Calculated properties

Within r2SCAN+D3(BJ)-ATM, K2ScF5 in P4/mmm is found to have a lowest optical-branch frequency at the BZ center (negative for an imaginary mode) of -40.67 cm^-1, a mean high-frequency relative permittivity of 1.912, a directionally averaged long-wavelength refractive index of 1.383 and a double refraction (n_e − n_o) of 0.014. Within SevenNet-l3i5+D3(BJ) (machine-learned potential), CsN₃ in No. 123 is found to have a lowest optical-branch frequency at the BZ center (negative for an imaginary mode) of 75.14 cm^-1. Co₃BeTa₂ in No. 166 was studied in DFT-r2SCAN, where its lowest optical-branch frequency at the BZ center (negative for an imaginary mode) equals 56.84 cm^-1. MoTa₂Ti in No. 123 was studied in DFT-PBEsol, where its lowest optical-branch frequency at the BZ center (negative for an imaginary mode) equals 80.10 cm^-1, its ab-plane electron-phonon resistivity at 300 K equals 25.20 micro-ohm cm, its phonon-limited resistivity along the c axis at 300 K equals 38.88 micro-ohm cm, its electron-phonon coupling strength λ equals 1.109 and its electron MFP at 300 K equals 2.348 nm. ZrMgNa₂Se₄ in No. 10 was studied in MACE-MPA-0 (machine-learned potential), where its lowest optical-branch frequency at the BZ center (negative for an imaginary mode) equals 63.53 cm^-1. Ta2TiCo9 in P-3m1 (-3% biaxial strain in the (0001) plane) was studied in DFT-r2SCAN, where its lowest optical-branch frequency at the BZ center (negative for an imaginary mode) equals 114.1 cm^-1. LaBa₃ in No. 65 was studied in HISS, where its lowest optical-branch frequency at the BZ center (negative for an imaginary mode) equals 17.10 cm^-1. ZnAg₂ in No. 139 was studied in optB88-vdW (remark: doubtful: the differences between the cells may be largely numerical noise or rounding), where its lowest optical-branch frequency at the BZ center (negative for an imaginary mode) equals 86.90 cm^-1. ZnHg₃La₄ in No. 123 (under 8 GPa) was studied in DFT-HSE06, where its lowest optical-branch frequency at the BZ center (negative for an imaginary mode) equals 43.48 cm^-1. Within MACE-MPA-0 (machine-learned potential), NbTa₂AsP₂ in No. 38 (-3% axial strain in the [001] direction) is found to have a lowest optical-branch frequency at the BZ center (negative for an imaginary mode) of 95.04 cm^-1. Sn₅Si₃C₂ in No. 160 was studied in DFT-PBEsol, where its lowest optical-branch frequency at the BZ center (negative for an imaginary mode) equals -25.20 cm^-1. AlScCs₂Te₄ in No. 5 was studied in r2SCAN+D3(BJ)-ATM, where its lowest optical-branch frequency at the BZ center (negative for an imaginary mode) equals 26.03 cm^-1, its mean high-frequency relative permittivity equals 4.484 and its directionally averaged long-wavelength refractive index equals 2.118. Ti3ReNi2 in P4/mmm (+3% uniaxial strain along [100], other dimensions held) was studied in DFT-HSE06, where its lowest optical-branch frequency at the BZ center (negative for an imaginary mode) equals 94.36 cm^-1. Co₃Ta in No. 139 was studied in EAM (force field), where its lowest optical-branch frequency at the BZ center (negative for an imaginary mode) equals 153.4 cm^-1. Within DFT-r2SCAN, Hg₃AuCa in No. 107 (same cell size and shape as CaAuZn₃) is found to have a lowest optical-branch frequency at the BZ center (negative for an imaginary mode) of -30.15 cm^-1. PtO₂F in No. 20 was studied in DFT-PBEsol, where its lowest optical-branch frequency at the BZ center (negative for an imaginary mode) equals 77.16 cm^-1.